α-quartz SiO$_{2}$ [P3$_{2}$21], $\mathrm{Si_{i}}$, charge +3, spin 1/2, about C1 symmetry, nucleus: O with 3 Si at 1.72 to 1.78 Å, 1.78 Å from the atom with the most spin | DFT-HSE06 (remark: this charge is never the stable one) | ¹⁷O isotropic hyperfine coupling constant: -59.2 MHz | oxygen-17 anisotropic hyperfine constant b, defined by A∥ = a + 2b: -8.35 MHz | quadrupolar coupling constant χ of oxygen-17: 6.01 MHz | asymmetry of the EFG tensor: 0.10 | site spin magnetisation (Voronoi-cell integration): 0.054 electrons | spin-up minus spin-down s occupation in the atom's PAW sphere: 0.007 electrons
underdense amorphous InGaZnO$_{4}$ of density 4.75 g/cm³, O atom (bonded to 3 In; to 3 In and 1 Zn without the defect; 2.72 Å from the defect) at an O vacancy holding one H (charge -1; as H on metal; the missing O was bonded to 1 In, 2 Ga and 1 Zn; nearest metals Ga at 1.9 Å, Ga at 2.2 Å, In at 2.3 Å, Ga at 2.9 Å and Zn at 3.0 Å) | LAK on r²SCAN geometries (remark: such values missed their lab check; a learned potential made the glass; metals trap two of the electrons, and in HSE06 such forms are almost never as stable as charge +1) | ¹⁷O NMR quadrupolar coupling parameter C_Q: -2.52 MHz
elementary step CH$_{3}$NH* → CH$_{3}$N* + H* at the Ni/Si-terminated (111) surface of NiSi | rev-vdW-DF2 (remark: not checked against measurements) | reaction energy for separately adsorbed reactants and products: -0.30 eV
gas-phase dissociative electron attachment e⁻ + MoMeF5 → MoF5 + CH3⁻ | ωB97M-V//ωB97X-D3(BJ) (remark: not checked against measurements) | thermodynamic threshold energy at 0 K: 0.92 eV
wet chemical oxidation of the Si-Ge bond in SiGe (cluster model SiH$_{2}$(GeH$_{3}$)-GeH$_{3}$) by HO$_{2}$⁻ in water, 3 more waters included explicitly, 1 mol dm⁻³ etchant, oxidation proceeds stepwise | LC-ωPBE-D3(BJ)/SMD//B3LYP-D4 (remark: this method missed its lab check; ωB97M-V's barriers for Ge and SiGe are far above those from measured etch rates) | Δ‡G at 25 °C (greatest increase from the reactants or any preceding local minimum): 84.6 kJ/mol | log10 of the reaction rate per bond in 1/s from the Eyring equation at 25 °C with 1 M etchant: -2.0
Si-terminated NbSi$_{2}$(10$\bar{1}$2) slab with one Sb atom substituted for Si in its uppermost atomic plane | rev-vdW-DF2 | signed vertical distance of Sb above the clean slab's top atoms: 0.44 Å | distance of Sb from the ideal lattice position: 0.44 Å | Sb–Si nearest-neighbour distance: 2.80 Å | Sb–Nb nearest-neighbour distance: 2.86 Å | atoms-in-molecules (AIM) charge of antimony: -0.31 e | greatest distance moved by a host atom: 0.04 Å
wurtzite AlN co-doped with B (16.7% of cation sites) and Lu (16.7% of cation sites), zero external stress, random alloy modelled by one Al$_{32}$B$_{8}$Lu$_{8}$N$_{48}$ SQS | DFT (LDA) (remark: not checked against measurements) | cell length a: 3.140 Å | lattice parameter c: 4.830 Å
gas-phase reaction SnI4 + NH3 → SnI3(NH2) + HI | CCSD(T)//PBE0-D3(BJ) (remark: not checked against measurements) | molar enthalpy of reaction, Δ_rH_m, at 298 K: 98.3 kJ/mol
TiN(111) with a full monolayer of O at the next-layer N lattice sites and 1/3 ML H bonded to O, reaction Mo(cht)(CO)3 → Mo(cht)(CO)2* + CO (Mo(cht)(CO)3 = tricarbonyl(cycloheptatriene)molybdenum), in-plane cell area 0.93 nm² | r²SCAN+rVV10 | q$_{Bader}$ of the reacting O atom at the transition state: -1.31 e | q$_{Bader}$ of the reacting Mo atom at the transition state: 1.41 e | q$_{Bader}$ of the reacting C atom at the transition state: 1.05 e
cubic CeO$_{2}$, $\mathrm{Cl_{i}}$ | DFT-r2SCAN | nearest-neighbour Cl–O distance, charge state +5: 1.67 Å | nearest-neighbour Cl–O distance, charge state +3: 1.62 Å
polar o-Hf$_{0.5}$Zr$_{0.5}$O$_{2}$ with 12.5% of the cations replaced by In and 3.12% of the O sites left vacant as compensation, zero external stress, random alloy modelled by one Hf$_{14}$Zr$_{14}$In$_{4}$O$_{62}$ SQS | DFT-HSE06 | average clamped static dielectric constant: 25.3 | long-axis (a) static dielectric constant, strain-clamped: 19.2 | ε$_{22}$^S (static): 25.1 | static k value along the polar c axis at fixed strain: 31.5
intermediate in the aqueous cleavage of the Si-H bond of Si(SiH3)F2-H (a cluster model of silicon) by water, 3 further explicit waters, in pure water, associative path; at this point: adduct | B3LYP-D4/C-PCM | Si(central)–H(leaving) bond length: 1.484 Å | silicon–oxygen distance in the new bond: 1.715 Å | bond angle between the newly attached and departing groups: 118 deg